Simulation summary

Formula; Space group; System; Method; Result
CsBiMgSe3; P2_1/m; -; r2SCANh; heat of formation -1.11 eV/atom
Ag2CdSiTe3Se; Cm; -; DFT-r2SCAN; electronic dielectric permittivity εel (r2SCAN meta-GGA) 8.82
Zr3AlC4; Pm-3m; -; DFT-r2SCAN; heat of formation -0.49 eV/atom
Bi2MgO5; Pbca; gold replacing magnesium; the study of a defect (r2SCAN, against HSE06's band edges); ΔHf of the defect at EF = E_VBM + Eg/2 in its most favorable growth limit 0.65 eV
ordered Mg0.75Zn0.25S; P-43m; -; DFT-r2SCAN; "shear elastic modulus 24 GPa; modulus of elasticity in tension 63 GPa"
β-SbBr3(100) surface; -; -; r2SCAN+rVV10; γ_surf 0.15 J/m^2
LaMn2B6; Immm; no spin; DFT-r2SCAN; heat of formation -0.43 eV/atom
Cd24Be7SnSe32; P-43m; -; r2SCAN+rVV10; cell volume per atom 25.7 Å³/atom
InAl3P4; P-43m; -; DFT-HSE06; "calculated minimum vertical gap between the valence and conduction bands 2.41 eV; calculated energy gap including spin-orbit interaction 2.36 eV"
orthorhombic Ba2SiO4; -; -; G0W0 with the Bethe-Salpeter equation (from r2SCAN); "calculated optical energy gap from BSE on top of G0W0 6.87 eV; energy of the lowest-lying direct excitonic state at the G₀W₀+BSE level 6.87 eV; calculated exciton binding energy included in the optical gap 0.61 eV"
La5Si3O13; P6_3/m; -; DFT-r2SCAN; net magnetization 0.00 μB per atom
rhombohedral BiAlO3; -; -; the study of doping limits (r2SCAN, against HSE06's band edges); "EC − EF at the n-type doping limit 1.17 eV; Fermi-level limit for hole doping, measured upward from the top of the valence band 1.01 eV"